| Formula | Space group | Case | Method | Energy of the cheapest swap of two unlike atoms [eV] |
|---|---|---|---|---|
| LiMgPtAl | F-43m, no. 216 | - | r2SCAN | -0.04 |
| MgIn2N2 | R-3m, no. 166 | - | r2SCAN | 1.05 |
| HoY3 | P63/mmc, no. 194 | - | r2SCAN | 0.00 |
| calcite-type gallium borate | - | - | r2SCAN | 3.36 |
| L21 Co2FeGe | - | - | r2SCAN | 0.90 |
| Ba2Ag5Al5 | Amm2 | - | r2SCAN | 0.00 |
| MnCo5Ga2 | P4/mmm, no. 123 | elements: metals | r2SCAN | -0.02 |
| AgCuCdSiS4 | I-4, no. 82 | - | r2SCAN | 0.17 |
| La2PdCu5 | Cmcm | - | r2SCAN | 0.22 |
| Fe5Ga2Si | P4/mmm, no. 123 | elements: metals | r2SCAN | -0.02 |
| CuRhSnS4 | Imma, no. 74 | - | HSE06 | -0.06 |
| Mn3Fe9Co | P1, no. 1 | - | r2SCAN | -0.26 |
| La2Ir3Al | R-3m, no. 166 | - | r2SCAN | 1.22 |
| PbBi2S4 | Pnma, no. 62 | - | r2SCAN | 0.21 |
| AgCuCdSiTe4 | I-4, no. 82 | - | r2SCAN | 0.11 |
| B2AsP | I-42d, no. 122 | - | r2SCAN | 2.49 |